Simulation summary

| crystal | space group | theory | result |
|---|---|---|---|
| Ni4BeB | P4/mcc | r2SCAN | calculated density 7.91 g/cm³; formation energy with respect to competing phases 46 meV atom⁻¹; cohesive energy 5.04 eV per atom; Fermi-level density of states 0.57 per eV per atom |
| double perovskite Sr2YSbO6 | - | r2SCAN | calculated density 5.69 g/cm³; formation energy with respect to competing phases -72 meV atom⁻¹; cohesive energy 5.67 eV per atom |
| Ta2Co3Si | P63/mmc | r2SCAN | calculated density 12.55 g/cm³; formation energy with respect to competing phases 14 meV atom⁻¹; cohesive energy 6.19 eV per atom; Fermi-level density of states 0.92 per eV per atom |
| LiRaSF | Cmcm | r2SCAN | calculated density 5.69 g/cm³; cohesive energy 4.38 eV per atom |
| Co7Pt | P-6m2 | r2SCAN | calculated density 11.10 g/cm³; formation energy with respect to competing phases 43 meV atom⁻¹; cohesive energy 4.86 eV per atom; Fermi-level density of states 0.76 per eV per atom |
| PbThF6 | Pmn21 | r²SCAN+rVV10 | calculated density 7.92 g/cm³; formation energy with respect to competing phases 6 meV atom⁻¹; cohesive energy 5.65 eV per atom |
| RbAu3Se2 | P-3m1 | PBE | calculated density 7.18 g/cm³; formation energy with respect to competing phases -40 meV atom⁻¹; cohesive energy 2.98 eV per atom |
| MnZrBr6 | P-31c | r²SCAN+U+rVV10 | calculated density 4.33 g/cm³; formation energy with respect to competing phases -6 meV atom⁻¹ |